DFT results

- clean monoclinic HfO2(-111) surface, band of the symmetric C-H stretch of CH3 bonded to Si (the higher in wavenumber of 2 such; one mode per cell) at the reacting site after the step SiMe2(NMe2)2 → SiMe2(NMe2)* + NMe2*, slab model with a cell area of 1.3 nm²: r2SCAN+rVV10 (remark: not checked against measurements; the product may have lower forms) IR intensity per cell with the field normal to the surface 0.2 km/mol
- interstitial H in amorphous In-Ga-Mg oxide (In:Ga:Mg = 1:1:1), 154-atom sample no. 2: r2SCAN (remark: a learned potential made the glass; not checked against measurements) site-averaged energy over all O sites above the lowest-energy form found, q = +1 0.77 eV, std. dev. of E over all O sites, charge state +1 0.38 eV